Computed values

Crystal & Symmetry & System & Method & Remark & Result \\
\hline
VMoSi & - & (10-10)-cut slab, ~12 Å thick, indexed on the ordered crystal's axes, outermost V replaced by Zr & r2SCAN & - & density of states within about 0.2 eV of the Fermi level 0.606 states/eV per atom \\
tetragonal Zr5RuCo4 & #123 & (110) face, 9.0 Å thick & HSEsol & - & theoretical band gap 0.0 eV \\
orthorhombic Ga2Al2PAs3 & #25 & neutral Ga-site vacancy (next to 2 As and 2 P), pure-element reservoirs, 32-atom supercell & SevenNet-0 (machine-learned potential) & - & formation energy 2.5 eV \\
orthorhombic In3Sn3GaBi & #25 & - & LDA & - & density of states within about 0.4 eV of the Fermi level 0.479 states/eV per atom \\
tetragonal Mg3TaPd4 & #123 & (110) face, 10.3 Å thick & MACE-MPA-0 (machine-learned potential) & - & surface energy 1.3 J/m² \\
tetragonal MnNi3Zn2 & #123 & In-on-Zn substitution, 1 out of 8 & BEEF-vdW & doubtful: it includes the strain energy of another functional's geometry & substitution energy 0.5 eV \\
orthorhombic CrAg3S4 & #42 & - & HSE06 & - & largest spin moment on one atom 2.018 μB \\
Pd5Se4 & P21/c & (100) surface, 12.9 Å film & optB88-vdW & - & work function 5.4 eV \\